Computed values

* SiCl-covered Si-terminated NiSi2(111), 1.15 nm² cell: rev-vdW-DF2 (remark: the surface itself rearranges) WF at 6.9 per nm² 5.29 eV, adsorbate Bader charge, averaged over the adlayer, at 6.9 adsorbates/nm² 0.08 e, WF at 7.8 per nm² 5.26 eV, adsorbate Bader charge, averaged over the adlayer, at 7.8 adsorbates/nm² 0.05 e